Crystal & Method & Ti-C distance in the transition state (breaking bond) [Å] & Magnitude of the transition state's imaginary frequency (rigid slab) [cm-1] & Net Bader charge on the adsorbate in the transition state [e] & Zero-point correction to the forward barrier [eV] \\
\hline
reaction Ti(C2H4)CpCl2* → TiCpCl2* + C2H4* on Al-terminated Al3Ti(110) & rev-vdW-DF2 & 3.01 & 52 & -0.67 & 0.08 \\